Simulation summary

Compound; Symmetry; System; Method; Remark; Energy of the cheapest swap of two unlike atoms [eV]
LaHf3N4; P63/mmc, no. 194; -; r2SCAN; -; 2.45
CaIr2Si2; Pnma, no. 62; -; r2SCAN; -; 3.12
ScMnP; Cmcm, no. 63; -; r2SCAN; -; 1.83
Fe7Pd6; Pbam, no. 55; -; r2SCAN; -; 0.47
YCu2Al3; P6/mmm; elements: metals; r2SCAN; -; 0.66
SmRuGe; P4/nmm; elements: metals; r2SCAN; -; 3.34
Tb2Te2Se; Pnma, no. 62; elements: metals; r2SCAN+rVV10; -; 3.05
YSi2; P42/mmc; elements: metals; r2SCAN; another defect is cheaper; 2.78
Fe7Ir6Sb7; R3, no. 146; elements: metals; r2SCAN; -; 1.26
Fe6Ga2BC; R-3m, no. 166; elements: metals; r2SCAN; -; 2.22
silver chromium diselenide (AgCrSe2); R3m, no. 160; elements: metals; r2SCAN; -; 2.04
AcAl4; I4/mmm, no. 139; elements: metals; r2SCAN; -; 4.34
Co2TaGa; Fm-3m; elements: metals; r2SCAN; -; 2.09
Ni3Pd2; R-3m; -; r2SCAN; -; -0.35
ZrNiGe; Pnma, no. 62; elements: metals; r2SCAN; -; 2.53
Ti4Co7Si4; R3m, no. 160; -; r2SCAN; another defect is cheaper; 2.51
gadolinium titanium tantalate (GdTiTaO6); P21/c, no. 14; elements: metals; r2SCAN; -; 0.10
Y5Cu4Sb3; P-3m1; elements: metals; r2SCAN; -; 1.26
Fe2Ag3B; P-3m1; elements: metals; r2SCAN; -; 1.78
RbMgBi; P4/nmm; elements: metals; r2SCAN; -; 3.15
Ca2ZnSn; Fm-3m, no. 225; elements: metals; r2SCAN; -; 1.03
LaCuTe2; Pnma, no. 62; -; r2SCAN+rVV10; another defect is cheaper; 1.32
Sr5Rh2Bi; I4/mcm, no. 140; -; r2SCAN; -; 0.96
Ba2Fe2GeO7; Cc, no. 9; -; r2SCAN+U; -; 0.09
YScBe7; R-3m, no. 166; elements: metals; r2SCAN; -; 0.44
AgHgVO4; Fdd2, no. 43; -; r2SCAN; -; 0.18
Ag2HgSnSeS3; Cm, no. 8; -; r2SCAN+rVV10; -; 0.13
PrRu2Si2; I4/mmm, no. 139; elements: metals; r2SCAN; -; 3.82
Mg4PoSe3; P-6m2, no. 187; elements: metals; r2SCAN; -; 6.92
PZT 75/25 (Pb4Zr3TiO12); I4mm, no. 107; -; HSE06; -; 0.04
fluorite-type PtGa2; -; elements: metals; r2SCAN; -; 1.85
Fe7Ni8Si8; F-43m; elements: metals; r2SCAN; -; 0.06